DFT results

MgZr₂ in No. 12, Hf-for-Zr substitution (Hf_Zr), 1 in 24 / DFT (r2SCAN) / density of states within about 0.4 eV of the Fermi energy: 0.737 states/eV per atom
NbVGe₂Sb₂ in No. 99, Zr-for-Nb substitution (Zr_Nb), 1 in 4 / DFT-PBEsol / density of states within about 0.4 eV of the Fermi energy: 0.370 states/eV per atom
Mg₁₄ZrNi in No. 187 / r²SCAN+rVV10+SOC / density of states within about 0.4 eV of the Fermi energy: 0.460 states/eV per atom
Zr2PtNi2 in P4/mbm / r²SCAN+rVV10+SOC / density of states within about 0.4 eV of the Fermi energy: 0.640 states/eV per atom
anti-CdI2-type tantalum hemicarbide, Bi-for-Ta substitution (Bi_Ta), 1 in 18 / hybrid DFT (HSE06) / density of states within about 0.4 eV of the Fermi energy: 0.221 states/eV per atom
NbRuPt₂ in No. 123, Ir-for-Ru substitution (Ir_Ru), 1 in 8 / DFT-PBEsol / density of states within about 0.4 eV of the Fermi energy: 0.577 states/eV per atom
Sc7Cl12 in R-3, Al substituting for Sc (6-fold site), 1 in 14 / hybrid DFT (HSE06) / density of states within about 0.4 eV of the Fermi energy: 0.411 states/eV per atom
face-centered cubic palladium, Re substitutional (Re_Pd), 1 in 27 / DFT-PBEsol / density of states within about 0.4 eV of the Fermi energy: 1.492 states/eV per atom
CaScPt₂Al in No. 119, neutral Al antisite on the Sc site (Al_Sc), 25-atom cell / hybrid DFT (HSE06) / density of states within about 0.4 eV of the Fermi energy: 0.408 states/eV per atom
NiPt in No. 12, Ag-for-Ni substitution (Ag_Ni) (next to 4 Ni and 8 Pt), 1 in 16 / DFT (r2SCAN) / density of states within about 0.4 eV of the Fermi energy: 0.987 states/eV per atom / spin polarization near the Fermi level: -50.74 % / net magnetic moment of the simulation cell (spin only): 17.84 μB / largest atomic spin magnetic moment: 0.998 μB
Mn₂Fe₉Co in No. 187 / PBEsol+SOC (remark: not the ground state) / density of states within about 0.4 eV of the Fermi energy: 1.708 states/eV per atom / largest atomic spin magnetic moment: 2.621 μB / highest atom-resolved orbital moment mL in absolute value: 0.094 μB
AuAg2 in I4/mmm, neutral Ag-on-Au antisite, 27-atom cell / r²SCAN+SOC / density of states within about 0.4 eV of the Fermi energy: 0.270 states/eV per atom
TaTi₂SnS₈ in No. 12, neutral S vacancy defect (Vac_S) (site 2 of 4), 24-atom cell / HSE06+D3(BJ) / density of states within about 0.4 eV of the Fermi energy: 0.303 states/eV per atom
In3Al5P6Sb2 in Cm, neutral In vacancy (site 1 of 3), 48-atom cell / WC / density of states within about 0.4 eV of the Fermi energy: 0.173 states/eV per atom
AgMnTiS₄ in No. 74, neutral S antisite on the Ag site (S_Ag), 28-atom cell / hybrid DFT (HSE06) / density of states within about 0.4 eV of the Fermi energy: 0.142 states/eV per atom / spin polarization near the Fermi level: 53.43 % / net magnetic moment of the simulation cell (spin only): 0.891 μB / largest atomic spin magnetic moment: 3.772 μB
Hf₂PdAg₃ in No. 99, neutral Ag vacancy defect (Vac_Ag) (next to 4 Ag, 5 Hf and 1 Pd), 24-atom cell / optPBE-vdW / density of states within about 0.4 eV of the Fermi energy: 0.485 states/eV per atom